Simulation summary

- ε-Mn$_{4}$N: HISS magnetic moment 3.12 μB per atom; vs experimental value: saturation moment per atom 0.24 μB
- Ga1 Nb1 [Cmcm]: HSEsol (remark: without LO-TO splitting) highest zone-center phonon 312 cm⁻¹